First-principles data

r2SCAN with a full core hole run on amorphous mixed oxide of indium, gallium and zinc in the atomic proportions 3:1:1, O atom (neighbours Zn at 1.84 Å (which has 4 O), Ga at 1.87 Å (4 O), In at 2.16 Å (6 O); 2.16 Å from the defect) at an O vacancy (charge +2; the missing O was bonded to 1 In, 1 Ga and 1 Zn; nearest metals In at 2.1 Å, Ga at 2.1 Å, Zn at 2.4 Å, In at 3.2 Å and Ga at 3.3 Å), 1 eV broadening applied, energy calibrant: measured ZnO peak (remark: such values missed their lab check; a learned potential made the glass) finished: photon energy at which the O K-edge absorption cross section first reaches 0.25 Mb = 531.78 eV, O K-edge absorption centroid position in the 528–548 eV window = 538.86 eV, E_peak (O K-edge XAS, peak 1 of 3) = 533.3 eV, E_peak (O K-edge XAS, 2nd of 3 peaks) = 536.7 eV, O K-edge photoabsorption peak location (no. 3 of 3) = 544.0 eV
LAK with a full core hole on r2SCAN geometries run on amorphous Ga-Zn oxide (Ga:Zn = 1:2), O atom (neighbours Ga at 1.82 Å (which has 4 O), Zn at 1.91 Å (4 O), Zn at 1.97 Å (4 O)), defect-free, quenched sample 6, 1 eV broadening, energy scale calibrated to ZnO's measured peak (remark: such values missed their lab check; a learned potential made the glass) finished: photon energy at which the O K-edge absorption cross section first reaches 0.25 Mb = 532.24 eV, O K-edge absorption centroid position in the 528–548 eV window = 538.48 eV, E_peak (O K-edge XAS, peak 1 of 2) = 535.6 eV, E_peak (O K-edge XAS, 2nd of 2 peaks) = 541.7 eV
r2SCAN with half a core hole run on amorphous In-Ga-Zn oxide (In:Ga:Zn = 4:1:1), O atom (neighbours In at 2.04 Å (which has 6 O), In at 2.07 Å (5 O), In at 2.18 Å (6 O)), defect-free, quenched sample 6, 1 eV broadening, energy scale calibrated to ZnO's measured peak (remark: such values missed their lab check; a learned potential made the glass) finished: photon energy at which the O K-edge absorption cross section first reaches 0.25 Mb = 531.19 eV, O K-edge absorption centroid position in the 528–548 eV window = 537.96 eV, E_peak (O K-edge XAS, peak 1 of 2) = 533.5 eV, E_peak (O K-edge XAS, 2nd of 2 peaks) = 539.9 eV
r2SCAN with a full core hole run on amorphous In-Zn oxide (In:Zn = 1:5), O atom (neighbours Zn at 1.94 Å (which has 4 O), Zn at 1.99 Å (4 O), Zn at 2.10 Å (5 O), In at 2.15 Å (6 O); 3.1 Å from the defect) at an O vacancy (charge +2; the missing O was bonded to 4 Zn; nearest metals Zn at 2.2 Å, Zn at 2.2 Å, Zn at 2.3 Å, Zn at 2.6 Å and In at 2.9 Å), 1 eV broadening, energy scale calibrated to ZnO's measured peak (remark: such values missed their lab check; a learned potential made the glass) finished: photon energy at which the O K-edge absorption cross section first reaches 0.25 Mb = 531.82 eV, O K-edge absorption centroid position in the 528–548 eV window = 538.56 eV, E_peak (O K-edge XAS, peak 1 of 2) = 534.0 eV, E_peak (O K-edge XAS, 2nd of 2 peaks) = 539.6 eV